r2SCAN+rVV10 gives the reaction Hf(NMe2)4 → C8H23HfN4* + H* (by C-H scission; Hf(NMe2)4 = tetrakis(dimethylamido)hafnium) at a full inhibitor layer of butanal (bound by butanal → C4H7O* + ½ H2; 3.8 per nm²), less one molecule per cell, on clean Ru(0001) surface (1.57 nm² periodic slab model) (remark: not checked against measurements) a transition-state energy (relative to the separated reactants) of -0.38 eV, an activation barrier (from the adsorbed state) of 0.78 eV, a shift of the transition-state energy by the inhibitor (inhibited less uninhibited surface, each at its best site) of 3.19 eV and a reaction energy (from the separated reactants to the adsorbed products) of -1.01 eV. optB88-vdW//r2SCAN+rVV10 predicts that the reaction Hf(NMe2)4 → C8H23HfN4* + H* (by C-H scission; Hf(NMe2)4 = tetrakis(dimethylamido)hafnium) at a full inhibitor layer of butanoic acid (bound by nPrCOOH → C4H7O* + O* + ½ H2; 4.0 per nm²), less one molecule per cell, on clean W(110) surface (1.48 nm² periodic slab model) (remark: not checked against measurements) has a transition-state energy (relative to the separated reactants) of -1.03 eV, an activation barrier (from the adsorbed state) of 0.49 eV, a shift of the transition-state energy by the inhibitor (inhibited less uninhibited surface, each at its best site) of 1.90 eV and a reaction energy (from the separated reactants to the adsorbed products) of -1.48 eV. r2SCAN+rVV10 gives the reaction Ru(tmm)(CO)3 → Ru(tmm)(CO)2* + CO (Ru(tmm)(CO)3 = tricarbonyl(trimethylenemethane)ruthenium) at a full inhibitor layer of (dimethylamino)trimethylsilane (bound by SiMe3(NMe2) + H* → SiC3H9* + C2H7N; 2.7 per nm²), less one molecule per cell, on amorphous Al₂O₃ surface bearing 7.2 OH groups per nm² (1.11 nm² periodic slab model) (remark: not checked against measurements; one patch of a glass that a learned potential made; the slab has a lower form) a transition-state energy (relative to the separated reactants) of 0.97 eV, an activation barrier (from the adsorbed state) of 1.71 eV, a shift of the transition-state energy by the inhibitor (inhibited less uninhibited surface, each at its best site) of 0.18 eV, a reaction energy (from the separated reactants to the adsorbed products) of 0.91 eV and a reaction energy (from the separated reactants to the separated products) of 1.01 eV. HSE06-D3(BJ)//r2SCAN+rVV10 gives the reaction [C2H3O2]* + HfCp2Cl2 → Cl* + [C2H3O2]Hf(C5H5)2Cl (HfCp2Cl2 = dichlorobis(cyclopentadienyl)hafnium) at a full inhibitor layer of acetic acid (bound by AcOH + OH* → C2H3O2* + H2O; 3.4 per nm²), less one molecule per cell, on amorphous SiO₂ surface bearing 4.1 OH groups per nm² (1.45 nm² periodic slab model) (remark: not checked against measurements; one patch of a glass that a learned potential made; the slab has a lower form) a transition-state energy (relative to the separated reactants) of 1.46 eV, an activation barrier (from the adsorbed state) of 2.55 eV, a reaction energy (from the separated reactants to the adsorbed products) of -0.28 eV and a reaction energy (from the separated reactants to the separated products) of 0.50 eV. r2SCAN+rVV10 gives the reaction [C5H7O2]* + WF6 → F* + [C5H7O2]WF5* at a full inhibitor layer of acetylacetone (enol) (bound by Hacac → C5H7O2* + ½ H2; 3.4 per nm²), less one molecule per cell, on bare TiN(100) (1.78 nm² cell) (remark: not checked against measurements; from a constrained structure, not a true saddle) a transition-state energy (relative to the separated reactants) of -0.83 eV. rev-vdW-DF2 on r2SCAN+rVV10 geometries predicts that the reaction Si-Si + H2O → Si-OH + H-Si of one molecule with one Si-Si bond in hydrogenated amorphous silicon carbide (SiC:H) with 42% H (modelled as Si40C44H60) (at one 2.31 Å bond picked as typical, with the attacked Si bonded to 1 H, 2 C and 1 Si, and the leaving Si to 2 C and 2 Si at angles of 103°, 113° and 114° to the bond) (remark: barely checked against measurements; the glass is a bond-switching model; other bonds change too; probably about 0.2 eV too low, to judge by coupled cluster on molecules) has a transition-state energy (relative to the free gas and the empty glass) of 2.30 eV and an activation barrier (from the molecule's lowest state beside the bond) of 2.48 eV. r2SCAN+rVV10 predicts that the reaction [C2H3O2]* + HfCp(NMe2)3 → NMe2* + [C2H3O2]Hf(C5H5)(NMe2)2* (HfCp(NMe2)3 = (cyclopentadienyl)tris(dimethylamido)hafnium) at a full inhibitor layer of acetic acid (bound by AcOH + OH* → C2H3O2* + H2O; 6.7 per nm²), less one molecule per cell, on amorphous HfO₂ surface bearing 6.7 OH groups per nm² (1.19 nm² periodic slab model) (remark: not checked against measurements; one patch of a glass that a learned potential made) has a transition-state energy (relative to the separated reactants) of 1.65 eV, an activation barrier (from the adsorbed state) of 2.43 eV and a reaction energy (from the separated reactants to the adsorbed products) of 1.01 eV. optB88-vdW//r2SCAN+rVV10 predicts that the reaction [O]* + MoO2Cl2 → Cl* + [O]MoO2Cl* at a full inhibitor layer of butanoic acid (bound by nPrCOOH → C4H7O* + O* + ½ H2; 3.9 per nm²) on clean Mo(110) surface (1.54 nm² periodic slab model) (remark: not checked against measurements) has a transition-state energy (relative to the separated reactants) of -0.53 eV, an activation barrier (from the adsorbed state) of 0.63 eV, a reaction energy (from the separated reactants to the adsorbed products) of -1.53 eV and a reaction energy (from the separated reactants to the separated products) of 3.24 eV. r2SCAN on r2SCAN+rVV10 geometries predicts that the reaction Si-N + H2O → Si-OH + H-N of one molecule with one Si-N bond in a-SiCN:H (39 at.% H, Si₃₆N₂₂C₂₈H₅₄) (attack on the Si of one SiN4 unit, at a 1.79 Å bond selected for a low-lying product, leaving N shared by 3 Si at 112° and 127° to that bond) (remark: barely checked against measurements; the glass is a bond-switching model; probably about 0.2 eV too low, to judge by coupled cluster on molecules) has a transition-state energy (relative to the free gas and the empty glass) of 2.40 eV and an activation barrier (from the molecule's lowest state beside the bond) of 1.09 eV. r2SCAN+rVV10 predicts that the reaction Si-N + H2O → Si-OH + H-N of one molecule with one Si-N bond in glassy Hf₂Si₂O₅N₂ (at one 1.69 Å bond picked as typical, with the attacked Si bonded to 3 O and 1 N, and the leaving N to 2 Si and 1 Hf at angles of 121° and 139° to the bond) (remark: barely checked against measurements; a learned potential made the glass; probably about 0.2 eV too low, to judge by coupled cluster on molecules; the search is unsure in glasses with a metal; the attacked bond doesn't fully break) has a transition-state energy (relative to the free gas and the empty glass) of 2.01 eV. rev-vdW-DF2 on r2SCAN+rVV10 geometries predicts that the reaction Si-C + HF → Si-F + H-C of one molecule with one Si-C bond in amorphous SiOC (9 at.% C, no H, modeled as Si₄₂C₁₀O₆₄) (attack at Si bearing 2 O and 2 C, at one 2.05 Å bond selected for a low-energy TS, leaving C attached to 4 Si with its other bonds at 100°, 101° and 113° to this one) (remark: barely checked against measurements; the glass is a bond-switching model; probably about 0.2 eV too low, to judge by coupled cluster on molecules) has a transition-state energy (relative to the free gas and the empty glass) of 0.89 eV and an activation barrier (from the molecule's lowest state beside the bond) of 1.26 eV. r2SCAN+rVV10 gives the reaction Si-O + H2S → Si-SH + H-O of one molecule with one Si-O bond in low-k organosilicate glass (SiCOH) with a 2:3 CH3:Si ratio (Si₂₇C₁₈O₄₅H₅₄ supercell) (minimum from a search over such bonds) (remark: barely checked against measurements; the glass is a bond-switching model; probably about 0.2 eV too low, to judge by coupled cluster on molecules) a transition-state energy (relative to the free gas and the empty glass) of 1.38 eV.